Computed values

YSc₂InN₄ in I-4m2 was studied in WC, where its electron band mass equals 0.28 m_0. Within GGA-PBEsol, AlB3N2P2 in R3m (at 3 GPa) is found to have an electron band mass of 0.40 m_0. ordered W₀.₅Mo₀.₅Se₀.₇₅Te₁.₂₅ in P3m1 (-0.8% biaxial strain in the (0001) plane) was studied in GLLB-SC, where its electron band mass equals 0.66 m_0. Mo4S5Se3 in P3m1 (+1% biaxial strain in the (0001) plane) was studied in LDA (remark: doubtful: the gap is so narrow that the bands may be inverted), where its electron band mass equals 0.62 m_0.